Computed values

1. hexagonal MoSi2(10-11) surface reaction Si3H8(ad) + Br(ad) → SiH3SiH2SiH2(ad) + HBr(ad) (Si termination): rev-vdW-DF2 (remark: not checked against measurements; the surface itself rearranges; a bond is so stretched that an adsorbate may be little more than its pieces) reaction energy E_rxn, non-interacting separate adsorbates 0.37 eV
2. cubic ZrN (Fm-3m), V impurity, rich limits set by the pure elements or spontaneous vacancies, ignoring other compounds: RPBE on r²SCAN geometries (remark: not checked against measurements) activation energy for interstitial diffusion at equilibrium under Zr-rich conditions, referenced to the most stable site 6.75 eV, activation energy for interstitial diffusion at equilibrium under N-rich conditions, referenced to the most stable site 8.72 eV
3. Ru(0001)-(2×2)-O (hcp hollow, 1/4 ML), band of the C-C stretch of CH bonded to two C and Ru (the 3rd highest in wavenumber of 4 such; one mode per cell) at the reacting site after the step RuCp2 → Ru(C5H5)* + C5H5*, 1.0 nm² cell: r²SCAN+rVV10 (remark: the product may have lower forms) average bond length for the stretching mode 1.429 angstrom, Cartesian interatomic force constant along the bond 27.9 eV/Å²
4. As on Si's site near the interface of SiO2 on Si0.75Ge0.25(001) strained to Si, 1.2 Å into the amorphous SiO2 from interface 1, at a site bonded to 4 O: TASK (remark: one site in one model; shallow levels aren't counted; includes a wider rearrangement of the stack; the defect moves or rebonds away from this site) energetically favoured charge state with EF at the top of the Si0.75Ge0.25 valence band 1 e, q (EF at Si0.75Ge0.25 CBM) -1 e
5. amorphous multicomponent oxide with In, Ga and Zn cations in a mole ratio of 1:1:2, Zn atom (neighbours O at 1.91, 1.98 and 2.05 Å; nearest metal In at 3.00 Å; 2.16 Å from the defect) at an O vacancy with one H 4.7 Å away (charge 0; as H on metal; the missing O was bonded to 1 In and 2 Zn; the metals nearest to the vacant site are In at 1.6 Å, Zn at 2.2 Å, Zn at 2.4 Å, Zn at 3.1 Å and Ga at 3.4 Å): LAK on r²SCAN geometries (remark: a learned potential made the glass; it may ionize in a larger cell; this form is never the stable one in HSE06) spin-up minus spin-down s-electron count in the atomic PAW sphere 0.019 electrons, p spin population ρp inside the atom's PAW sphere 0.021 electrons, nd↑ − nd↓ in the atom's PAW sphere 0.012 electrons
6. gas-phase protolysis Ta((CH3)3CN)(N(CH3)2)3 + HCOOH → Ta((CH3)3CN)(N(CH3)2)2(HCOO) + HN(CH3)2: ωB97X-D3(BJ) first reactant's reacting Ta–N bond length 2.00 angstrom, MBO of the reacting Ta–N bond in reactant 1 1.06, Ta partial charge in the first reactant (Hirshfeld scheme) 0.67 e, internuclear distance of the reacting H–O bond in the second reactant 0.97 angstrom, MBO(H–O) for the reacting bond in the second reactant 0.95
7. α-quartz SiO2 (P3_221), Li–Ga defect pair (Li_i–Ga_Si), charge +1, spin 1/2, about C1 symmetry, nucleus: Si with 4 O at 1.60 to 1.64 Å, 3.8 Å from the atom with the most spin: HSE06 (remark: HSE06, which gave the structure, may spread the hole too far; the isotropic part lacks core polarization) ²⁹Si principal hyperfine coupling constant (smallest in magnitude) 2.92 MHz, intermediate-magnitude principal value of the ²⁹Si hyperfine tensor 4.18 MHz, ²⁹Si HF tensor principal value Aii (largest in magnitude) 4.27 MHz
8. cubic Sc2O3 (Ia-3), interstitial Co, in the lowest form on its migration path: HSE06 (remark: not checked against measurements) relaxation volume in charge state +1 with the Fermi level at the valence band maximum 6.1 Å3, charge-state +1 relaxation volume, Fermi level pinned to the conduction band edge 7.4 Å3
9. α-Al2O3 (R-3c), vacancy–Y defect pair (Vac_O–Y_Al), charge +1, spin 1/2, about C1 symmetry, nucleus: Y with 9 O at 2.07 to 3.04 Å, part of the defect, 3.06 Å from the atom with the most spin: HSE06 (remark: the isotropic part lacks core polarization) isotropic part of the ⁸⁹Y hyperfine tensor -140 MHz, axial component b of the ⁸⁹Y hyperfine tensor (where A∥ = a + 2b) -12.4 MHz
10. H-saturated Si0.5Ge0.5(100)-(2×1) with one H per dimerized surface atom, band of the antisymmetric C-H stretch of CH3 bonded to N (mixed with the antisymmetric C-H stretch of CH3 bonded to C; the higher in wavenumber of 2 such; one mode per cell) at the reacting site after the step Si-H* + Hf(NEtMe)4 → Si-Hf(NEtMe)3* + HNEtMe, 1.2 nm² cell: PBEsol (remark: one random arrangement of the alloy; the product may have lower forms) average bond length for the stretching mode 1.103 angstrom
11. m-ZrO2, Y–C defect pair (Y_Zr–C_O), charge +2, spin 1/2, on the O site with 3 Zr at a mean 2.09 Å, about C1 symmetry, nucleus: Zr with 7 O at 2.10 to 2.23 Å, 2.93 Å from the atom with the most spin: HSE06 (remark: the isotropic part is numerically unsure by about 3 MHz; the isotropic part lacks core polarization) a_iso(⁹¹Zr) -10.8 MHz
12. O interstitial at SiO2/polar Al0.25Ga0.75N interfaces, 0.5 Å into the amorphous SiO2 from interface 2, the N face, (000-1), of Al0.25Ga0.75N against SiO2, bonded to 1 Ga + 1 Si at charge +2, bonded to 1 Ga + 1 Si at charge -2: HISS (remark: one site in one model; a metastable level in HSE06; includes a wider rearrangement of the stack; an unsure charge correction; its depth differs with its charge; the same calculation in HSE06 missed its lab check) trap energy ET − EV for the -1/-2 transition, with respect to the Al0.25Ga0.75N valence band 1.43 eV
13. hydroxylated monoclinic HfO2 (-111) with terminal and bridging OH densities of 2.3 and 2.3 nm⁻² respectively, reaction O-H* + BBr3 → O-BBr2* + HBr (first ligand exchange), 1.31 nm² cell: HSE06-D3(BJ)//r²SCAN+rVV10 (remark: the saddle covers only a later part of the step) computed band gap of the thin slab at the transition state (surface states included) 4.97 eV
14. bilayer of a-ZrO2 on top of a-Al2O3, Zr atom (bonded to 6 O at 1.94 to 2.37 Å; 2.1 Å from the defect's centre; 0.4 Å into the amorphous ZrO2 from the interface) at an O vacancy (charge +2; 0.5 Å into the amorphous Al2O3 from the interface) in a stack: r²SCAN ΔSCF on HSE06 geometries (remark: atoms' shifts narrowly missed their lab check; one small model of the interface; includes a wider rearrangement of the stack; not converged with the cell's size) ΔEB(Zr 3d) referenced to the average line position inside the a-ZrO2 layer without the defect 0.79 eV
15. F on O's site in amorphous In-Ga-Zn oxide (In:Ga:Zn = 2:3:1), at an O site originally bonded to Ga at 1.86 Å, Ga at 1.87 Å, In at 2.30 Å, Fermi level at the conduction band minimum, against ½F2 and ½O2: DD-PBE0 (remark: a learned potential made the glass; not checked against measurements; one site in one model; includes a lasting rearrangement of the glass) formation energy in charge state +1 -0.31 eV
16. silicon-doped anatase TiO2 (I41/amd), 3.12% Ti-site substitution, 9.1×10²⁰ cm⁻³, periodic array of neutral dopants, at the undoped r2SCAN lattice, no spin-orbit coupling: LAK on r²SCAN geometries (remark: not checked against measurements) EV(doped) − EV(undoped) with the host cores aligned 0.025 eV, Bloch character retained by the valence band edge 98 %, Si share of the VB edge 0.0 %, doping-induced conduction band edge shift (aligned at the host cores) 0.036 eV, remaining spectral weight at the bottom of the conduction band 95 %, Si character of the CBM 0.0 %
17. perovskite (BaTiO3)_8 containing 1 Ba-site La and 1 Ti-site Ga, one quasi-random cell, stress-free, space group R3m, pseudocubic axes a ≤ b ≤ c: PBEsol on r²SCAN+rVV10 geometries (remark: not checked against measurements) average a-axis dynamical effective charge of titanium 6.34 e, average Born effective charge of Ti along the b axis 6.34 e, average Born effective charge of Ti along the c axis 6.34 e, average a-axis dynamical effective charge of gallium 4.28 e, average Born effective charge of Ga along the b axis 4.28 e, average Born effective charge of Ga along the c axis 4.28 e
18. hexagonal HfB2 (P6/mmm), Be interstitial migration: PBEsol on r²SCAN geometries (remark: not checked against measurements; may not be converged with the cell's size) formation energy of the highest transition state for Be migration, referenced to bulk Be 7.70 eV
19. gas-phase dissociative ionization e⁻ + Cu(nacnac)(CNMe) → Cu(CNMe)⁺ + nacnac + 2 e⁻, CNMe: methyl isocyanide, nacnac: N,N'-dimethyl-2,4-pentanediiminato: B2GP-PLYP-D3(BJ)//ωB97X-D3(BJ) (remark: not checked against measurements; spin-contaminated) reaction threshold energy from thermochemistry at 0 K 10.12 eV
20. diffusion of the interstitial H along the Σ19 (331)[1-10] symmetric tilt grain boundary in diamond-cubic Si, charge -1: DD-PBE0 (remark: not checked against measurements; no finite-size charge correction) diffusion barrier along [1-10] 0.21 eV
21. thermal ALD of CuAl2 on Al-terminated θ-CuAl2(001) from Cu(hfac)(cod), then Al(CH3)3, doses: 10 Pa for 2 s then 100 Pa for 10 s, with 5 s purges, cod: 1,5-cyclooctadiene, hfac: hexafluoroacetylacetonate: a mean-field microkinetic model on r²SCAN+rVV10//rev-vdW-DF2 (worse than guessing on published processes) (remark: this model missed its lab check; the precursor already loosens a ligand as it lands; the model has no sink for the precursor's carbon, so any that stays limits growth; saturation is unsure, as dense layers rebuild the surface; no growth of CuAl2, with solid C favoured; that may be false, as this functional puts deposition too far uphill; the co-reactant alone keeps depositing its own metal) net growth per cycle (GPC) of Al at 300 °C 0.81 atoms/nm², net growth per cycle (GPC) of Cu at 300 °C 0.00 atoms/nm²
22. reaction of H3O⁺(aq) with the In2O3 model cluster InF2(H2O)-OIn(OH)2(H2O) that hydrolyzes the In–O bond, 3 further explicit waters, etchant at 1 mol/L, hydrolysis: ωB97M-V/SMD//B3LYP-D4 (remark: this method missed its lab check; the change with temperature is unreliable; the metal has fewer neighbors than in many solids, so may react far more easily than its film; the metal may hold too few waters; ωB97M-V's barriers on metals are below measured ones; forms with a further bridge, which can be much lower, were left out) log10 k (Eyring, per bond, k in s⁻¹, 80 °C, 1 M etchant) 5.4, log10 k (Eyring, per bond, k in s⁻¹, 160 °C, 1 M etchant) 6.6
23. 2H-AlN, Zr–Ca defect pair (Zr_Al–Ca_Al), in its lowest form at each charge: r²SCAN (remark: not checked against measurements) lowest principal value of the defect elastic dipole, q = -1, Fermi energy at the valence-band maximum (expansion positive) 13.1 eV, intermediate principal value of the elastic dipole tensor (positive = expansive) for charge state -1, Fermi level at the VBM 37.0 eV, P1 in the -1 charge state for EF = Ev (elastic dipole principal values ordered P1 ≥ P2 ≥ P3, positive for dilatation of the crystal) 39.6 eV
24. zinc-blende GaP, Hf incorporated on the Ga sublattice (Hf_Ga), net spin 1 μB at charge 0 and 2 μB at charge -1: HSE06 (remark: such values missed their lab check) reorganization energy in charge state 0, from the optimized geometry of charge state -1 0.07 eV, mean number of phonons emitted (Huang–Rhys factor) on relaxing in charge state 0 from the charge -1 geometry 2.8, ħΩ (charge 0, 0/-1 configuration coordinate) 19 meV, reorganization energy in charge state -1, from the optimized geometry of charge state 0 0.07 eV, mean number of phonons emitted (Huang–Rhys factor) on relaxing in charge state -1 from the charge 0 geometry 2.8, ħΩ (charge -1, 0/-1 configuration coordinate) 19 meV
25. a bilayer of SnSSe (S-Sn-Se from the bottom) midway between AbC AbC and AbC BcA stacking, sites lettered from the bottom, anions in capitals: HSE06-D3(BJ) on r²SCAN+rVV10 geometries (remark: not checked against measurements; sensitive to the layer spacing, which this method didn't relax) stacking energy relative to AbC AbC 35.41 meV per unit cell
26. MoHCp(CO)3 adsorbed on Mo(110) precovered with 9.1 NH per nm², 1.75 nm² cell: rev-vdW-DF2 (remark: an adsorbed state may be short-lived; it may split as it lands; the layer has a lower arrangement that the search missed) total net Bader charge summed over the adsorbate atoms -2.68 e, work function shift upon adsorption 0.10 eV, upper end of the adsorbate's harmonic vibrational spectrum 3160 cm^-1
27. hydroxylated β-Ga2O3(010) with 5.8 terminal and 5.8 bridging OH/nm², reaction O-SnCl3* + H2O → O-SnCl2(OH)* + HCl (co-reactant's ligand exchange; following O-H* + SnCl4 → O-SnCl3* + HCl; the grafted Sn is bonded to one O and two OH of the surface), 1.37 nm² cell: r²SCAN+rVV10 (remark: not checked against measurements) binding energy before reaction (negative if bound) -0.93 eV, energy of reaction between isolated reactants and isolated products 0.56 eV, overall reaction energy at the best site found, separated reactants to separated products 0.32 eV
28. a-In-Zn-O (cation ratio In:Zn = 2:1), In atom (with a share of the trapped electrons; neighbours O at 2.13, 2.18, 2.20 and 2.23 Å; nearest metal In at 2.85 Å; 1.86 Å from the defect) at an O vacancy holding one H (charge -1; as H on metal; the missing O was bonded to 3 In; nearest metals In at 1.9 Å, In at 2.0 Å, In at 2.7 Å, Zn at 3.0 Å and Zn at 3.1 Å): r²SCAN (remark: such values missed their lab check, which had only other elements; a learned potential made the glass; it may ionize in a larger cell; metals trap two of the electrons, and in HSE06 such forms are almost never as stable as charge +1) C_Q (e²qQ/h) of ¹¹⁵In -166 MHz, quadrupole asymmetry parameter η 0.11
29. the reaction Al(CH3CH(CH2)CH3)Cl2* → Al(CH3CH(CH2)CH3)Cl* + Cl* on Al/Cu-terminated η2-CuAl(001) (axes b < c < a): optB88-vdW//rev-vdW-DF2 (remark: this method puts whole depositions too far uphill) reaction energy E_rxn, non-interacting separate adsorbates 0.21 eV
30. 3C-SiC (F-43m), vacancy–C defect pair (Vac_Si–C_Si), 3C polytype, charge -1, spin 3/2, about Cs symmetry, nucleus: C with 3 Si at 1.83 Å, 3.38 Å from the atom with the most spin, mean of 2 alike: DD-PBE0 on HSE06 geometries isotropic ¹³C hyperfine coupling constant 44.1 MHz, dipolar ¹³C hyperfine coupling constant T (A∥ = a_iso + 2T) 16.1 MHz, site spin magnetisation (Voronoi-cell integration) 0.557 electrons
31. amorphous In-Ga-Zn oxide (In:Ga:Zn = 2:1:3), Zn atom (bonded to 4 O; to 5 O without the defect; 3.71 Å from the defect) at an O vacancy with one H 3.7 Å away (charge +1; as H on metal; the missing O was bonded to 3 In and 2 Zn; the metals nearest to the vacant site are Zn at 2.2 Å, In at 2.2 Å, In at 2.3 Å, In at 2.5 Å and Zn at 2.5 Å): r²SCAN (remark: not checked against measurements; a learned potential made the glass; without the cell's charged background, about 0.2 eV higher per unit of positive charge; with the core hole its sign may differ) Zn 1s XPS binding energy shift (initial-state approximation) referenced to the mean of all Zn sites in the defect-free film -0.43 eV, defect-induced initial-state shift in the Zn 1s binding energy of the same atom 0.07 eV
32. short-circuited Ru(0001)/Pca2_1-ZrO2(111)/Ru(0001) heterostructure, 6 cation planes thick, hcp Ru strained to fit the film, abrupt single-domain model, polarization counted from cubic fluorite, polarized from bottom to top, with one O vacancy just above cation plane 4 from the bottom (by its place in the cubic fluorite), on a site that is fourfold in the bulk, one per 46 Å², neutral cell, planes counted from the interface that the polarization points away from: r²SCAN+rVV10 (remark: not checked against measurements) layer-projected DOS at the Fermi energy, cation layer 1 0.088 per eV per cation, layer-projected DOS at the Fermi energy, cation layer 2 0.0054 per eV per cation, layer-projected DOS at the Fermi energy, cation layer 3 0.018 per eV per cation, layer-projected DOS at the Fermi energy, cation layer 4 0.26 per eV per cation, layer-projected DOS at the Fermi energy, cation layer 5 0.10 per eV per cation, layer-projected DOS at the Fermi energy, cation layer 6 0.12 per eV per cation